Simulation summary

1. Mo diffusion along the coincidence interface of Cu(111) with β-Si3N4(0001), matched at 9:1 surface cells, rotated by 0°, Si3N4 strained by -0.3% and -0.3%: r2SCAN meta-GGA (remark: this method missed its lab check; an idealized interface) migration barrier of the pair of substitutional Mo and a vacancy on Cu sites (along [-101]) 1.11 eV, migration barrier of the pair of substitutional Mo and a vacancy on Cu sites (along [1-21]) 1.11 eV, migration barrier of the Mo interstitial or interstitialcy (along [-101]) 1.75 eV, migration barrier of the Mo interstitial or interstitialcy (along [1-21]) 1.75 eV